DFT results

With hybrid DFT (HSE06), we obtain for W$_{2}$MoH$_{3}$ (No. 63) a mean atomic volume of 8.7 Å^3/atom.
With DFT (r2SCAN), we obtain for AlYScN$_{3}$ (No. 164) a conduction-band effective mass of 0.32 m₀.
With WC, we obtain for GaMnGe (No. 129) a total magnetic moment per atom of 0.72 μ_B/atom. Experiment gives GaMnGe (P4/nmm) a saturation moment per atom of 0.553 μB (Cu2Sb type).
Calculations on B$_{3}$P$_{2}$Sb (No. 115) with DFT-PBEsol yield a minimum optical phonon frequency ω$_{min}$ at the Γ point (imaginary modes negative) of 100.6 cm-1.
With DFT (r2SCAN), we obtain for Li2CdGeSe2Te2 (C2) a computed smallest valence-to-conduction band gap at the same k-point of 1.484 eV.
With DFT (r2SCAN), we obtain for Hf2ZrIr6Pt3 (C2/m) (+1.5% biaxial strain in the (001) plane, other dimensions held) an average nearest-neighbor distance of 2.803 angstrom, a shortest center-to-vertex distance in the Zr coordination polyhedron of 2.814 angstrom and a maximum first-shell Zr–neighbour separation r$_{max}$ of 2.862 angstrom.
With DFT (r2SCAN), we obtain for CuCo$_{4}$Zr$_{5}$ (No. 123) (remark: without LO-TO splitting) a highest optical phonon frequency at Γ of 233 cm-1.
With DFT (r2SCAN), we obtain for Cu2Ni (Cmcm) (on the lattice of Cu2Al) a resistivity ρ at 300 K of 4.0 μΩ-cm.
Calculations on NiRu$_{2}$Sc$_{3}$ (No. 123) with DFT-PBEsol yield a mean atomic volume of 15.7 Å^3/atom.
With BLYP, we obtain for MgMoAu2 (P4/mmm) (on the lattice of MgMoIr2) a density of electronic states g(E) within roughly 0.2 eV on either side of the Fermi level of 0.463 states/eV per atom and an average Fermi velocity of 5.280 10⁵ m/s.
Calculations on Zn$_{2}$CdSeS$_{2}$ (No. 9) with DFT-PBEsol yield a mean atomic volume of 21.9 Å^3/atom.
Calculations on BiKSe$_{2}$ (No. 160) (at a pressure of 4.5 GPa) with DFT (r2SCAN) yield a unit-cell parameter a of 4.120 angstrom, a lattice parameter c of 22.74 angstrom, a D$_{calc}$ of 6.051 g/cc, an average nearest-neighbor distance of 2.973 angstrom, a shortest center-to-vertex distance in the Se coordination polyhedron of 2.909 angstrom and a maximum first-shell Se–neighbour separation r$_{max}$ of 3.202 angstrom.
Calculations on SnNiAuIn (No. 156) (-0.75% (11$\bar{2}$0) biaxial strain) with hybrid DFT (HSE06) yield a density of electronic states g(E) within roughly 0.2 eV on either side of the Fermi level of 0.384 states/eV per atom, an average Fermi velocity of 9.972 10⁵ m/s and a mean in-plane stress σ$_{∥}$ (positive = tensile) of -1.268 GPa.
With OFR2, we obtain for CoMn$_{5}$ (No. 189) a mean atomic volume of 10.2 Å^3/atom.
Calculations on Sr$_{2}$CAs$_{2}$ClBr (No. 8) (-1.5% strain along [010], no Poisson relaxation) with SevenNet-0+D3(BJ) (machine-learned potential) (remark: doubtful: it relaxed to a cell whose proportions differ from the given one's by over 8%) yield a minimum optical phonon frequency ω$_{min}$ at the Γ point (imaginary modes negative) of 51.24 cm-1.
With DFT (r2SCAN), we obtain for In$_{3}$AuAs$_{2}$Te$_{2}$ (No. 115) (at a pressure of 8 GPa) a volume strain ε$_{V}$ of -10.84 %.
Calculations on YAcRb$_{2}$Te$_{4}$ (No. 10) with DFT-PBEsol yield a v$_{t}$ (polycrystal) of 1.716 km s⁻¹ and a Debye characteristic temperature from elastic data of 167.3 K.
Calculations on Zn$_{2}$NaKP$_{2}$ (No. 99) with DFT (LDA) (remark: doubtful) yield a harmonic mean of the directional hole effective masses of 0.455 m₀.
Calculations on Pb2GeSeTe2 (Imm2) with DFT-PBEsol yield a mean atomic volume of 29.2 Å^3/atom.
Calculations on AlIn$_{3}$PSb$_{3}$ (No. 38) with r²SCAN+SOC yield a ΔH$_{f}$ of -0.27 eV/atom.
Calculations on Cd$_{3}$MgSeTe$_{3}$ (No. 156) with DFT (r2SCAN) yield a mean atomic volume of 33.3 Å^3/atom.
With optB86b-vdW, we obtain for ZnAg$_{5}$ (No. 187) a computed band-gap energy of 0.00 eV.
Calculations on Ge$_{2}$TiNbO$_{6}$ (No. 146) with rVV10 yield a ΔH$_{f}$ of -2.27 eV/atom.
With rVV10, we obtain for V$_{3}$Ti$_{2}$S$_{4}$Se$_{6}$ (No. 156) a bulk modulus of 39 GPa.
Calculations on BeSr$_{2}$Sb$_{2}$ (No. 36) with PET-OMat-S (machine-learned potential) (remark: without LO-TO splitting) yield a highest optical phonon frequency at Γ of 467 cm-1.
With PET-OMAD-S (machine-learned potential), we obtain for KAgSe (P4/nmm) (remark: without LO-TO splitting) a highest optical phonon frequency at Γ of 146 cm-1.
Calculations on Cu$_{3}$Nb (No. 194) with DFT-PBEsol yield a density of electronic states g(E) within roughly 0.2 eV on either side of the Fermi level of 0.933 states/eV per atom.
With DFT (r2SCAN), we obtain for Cd$_{2}$BaCs$_{2}$Se$_{4}$ (No. 12) (+2.4% [100] uniaxial strain) a computed band-gap energy of 1.90 eV.
With r²SCAN+rVV10, we obtain for Al$_{2}$ScCNO (No. 166) (-3% [11$\bar{2}$0] uniaxial strain) a mean atomic volume of 10.9 Å^3/atom.
With r²SCAN+D3(BJ), we obtain for Cu$_{2}$SiO$_{3}$ (No. 36) (-0.8% (100) biaxial strain) a mean atomic volume of 12.3 Å^3/atom.
Calculations on Ca$_{3}$S$_{2}$Se (No. 164) (-2.4% (10$\bar{1}$0) biaxial strain) with hybrid DFT (HSE06) yield a computed smallest valence-to-conduction band gap at the same k-point of 3.782 eV.
Calculations on SnGeS$_{4}$ (No. 65) with DFT-PBEsol yield a ΔH$_{f}$ of -0.15 eV/atom.